{"formula": "ZB indium(III) phosphide", "case": "P-Mg pair (P_In–Mg_In), charge +1, Cs symmetry, local vibrational mode: the 3rd highest of 12 found about its light atoms", "xc": "r2SCAN meta-GGA", "remark": "further local modes may be missing", "angular deviation from ⟨110⟩ of the motion of the magnesium atom in the defect [°]": 0}